Computed values

crystal  system  functional  remark  segregation energy from its most stable form, off the lattice sites beside an empty Si site, in bulk NiSi2 (negative if bound) (most stable site) [eV]
Mo at a Si site of the [001] Σ5 (310) symmetric tilt grain boundary in C1 (CaF2-type) NiSi$_{2}$  one solute atom per 0.92 nm²  r²SCAN  not checked against measurements; the solute relaxes over 1 Å off that site  -0.53